We ran r²SCAN+rVV10 on MgPdBr6 (space group Pnn2, No. 34) (remark: no self-trapped carrier was found) and found that its hole self-trapping energy is 0.00 eV.